Simulation summary

formula, symmetry, observed, theory, remark, calculated band-gap energy [eV]
Hg2CdTe3, Cc, -, HSE, -, 0.5
AlAsO4, Cmcm, -, HSE, -, 5.1
OsOF4, P2_1/c, -, HSE, -, 2.6
K2BiNpS4, P2/m, -, r²SCAN+rVV10, -, 0.9
Ti13Ir8Al9, R3m, -, r²SCAN, -, 0.0
PbPt2O4, P-1, -, r²SCAN, -, 0.0
C13H9BF2N2O, Cc, -, HSE, -, 2.3
Na2CuF5, Imm2, -, HSE, -, 3.5
LaCe3Se4, Cmmm, -, HSE, -, 0.0
TcP2O7, P21, -, HSE, -, 3.6
Rb2CeNpO6, Fm-3m, -, HSE, -, 3.5
C12H8BrF3N2O3, P-1, -, r²SCAN+rVV10, -, 2.4
CrTeI, P3m1, -, HSE, -, 0.9
VFeRuAl, F-43m, -, HSE, -, 0.8
Ag3CrCl8, C222, -, HSE, -, 0.0
Hf2Mn3Ga, P6_3/mmc, -, r²SCAN, -, 0.0
TlNp2Br6, C2/m, -, HSE, -, 1.1
KNaAmF6, P-1, -, r²SCAN, -, 0.8
Ca2Ge7O16, P-4b2, "optical gap 5.5 eV (powder, diffuse reflectance)", GW (G₀W₀@r²SCAN), -, 6.0
SrCaTe2, P4/mmm, -, HSE, -, 2.4
Na4IrO5, I4, -, HSE, -, 2.0
CsAm2Cl8, C2/m, -, HSE, -, 0.0
K2SmTbO4, P2/m, -, r²SCAN, 4f levels left out, 4.3
NaLi2Co(CO3)(PO4), P2_1, -, HSE, -, 4.9